First-principles data

With r2SCAN meta-GGA, we obtain for indium gallium aluminum phosphide (InGa$_3$Al$_2$P$_6$) in C2 an a-axis lattice constant of 12.38 Å, a lattice parameter b of 5.531 Å, a lattice parameter c of 7.834 Å, a density ρ of 3.681 g cm⁻³, an average nearest-neighbor distance of 2.378 Å and a lattice angle β of the conventional cell of 108.5 deg.